Calculated properties

* gaseous GaBr3(NCMe), name: (acetonitrile)tribromogallium: ωB97X-D3(BJ) Hirshfeld charge on Ga 0.37 e, Hirshfeld charge q(Br) per atom -0.22 e, Hirshfeld charge on the acetonitrile ligand 0.30 e
* gaseous GaMe2(OH2)⁻, singlet, in loosely held pieces, anion of: aquadimethylgallium: ωB97X-D3(BJ) Hirshfeld charge on Ga -0.04 e
* gaseous GaCl(OMe)⁻, singlet, anion of: chloro(methoxo)gallium: ωB97X-D3(BJ) Hirshfeld charge on Ga -0.04 e, Hirshfeld charge on Cl -0.49 e, charge on the MeO ligand from Hirshfeld population analysis -0.47 e
* gaseous GaMe(NCO)⁺, singlet, cation of: (isocyanato)(methyl)gallium: ωB97X-D3(BJ) Hirshfeld charge on Ga 0.95 e, Hirshfeld charge on the CH₃ ligand 0.13 e, Hirshfeld charge on the isocyanato ligand -0.08 e
* gaseous GaBr3, name: gallium tribromide: ωB97X-D3(BJ) Hirshfeld charge on Ga 0.43 e, Hirshfeld charge q(Br) per atom -0.14 e
* gaseous Ga(vinyl)3, name: trivinylgallium: ωB97X-D3(BJ) Hirshfeld charge on Ga 0.49 e, Hirshfeld charge on each vinyl ligand -0.16 e
* gaseous GaH3(NH3)⁺, doublet, in loosely held pieces, cation of: amminetrihydridogallium: ωB97X-D3(BJ) Hirshfeld charge on Ga 0.40 e, Hirshfeld spin density on Ga 0.76
* gaseous GaMe(PH3)⁻, doublet, anion of: methyl(phosphine)gallium: ωB97X-D3(BJ) (remark: a structure keeps a stray imaginary mode; more diffuse functions might bind the anion more; the ion is at best metastable) Hirshfeld charge on Ga -0.47 e, Hirshfeld charge on the CH₃ ligand -0.41 e, total Hirshfeld charge q of the PH3 moiety -0.13 e, Hirshfeld spin density on Ga 0.64, Hirshfeld spin population of the methyl group 0.07, PH3 ligand spin population (Hirshfeld) 0.30